- (101) surface of α-cristobalite SiO₂ with 4.9 Q³ silanols/nm², band of the Si-O stretch of O bonded to Hf and Si (mixed with the Hf-O stretch of O bonded to Hf and Si; one mode per cell) at the reacting site before the step Hf-O-H* + TiCl4 → Hf-O-TiCl3* + HCl (earlier: HfCl4 binds at O-H and loses Cl as HCl, then H2O replaces the grafted group's Cl with OH, releasing HCl (three times)), slab model with a cell area of 1.6 nm²: GGA-PBEsol (remark: such values missed their lab check in r2SCAN+rVV10) ω_harm 1037 cm⁻¹